First-principles data

With DFT (r2SCAN), we obtain for Mo$_6$Nb (R-3m) (remark: without LO-TO splitting) a top zone-centre optical mode of 243 1/cm.
With DFT (LDA), we obtain for InBN$_2$ (P-4m2) an electron band mass of 0.17 m0.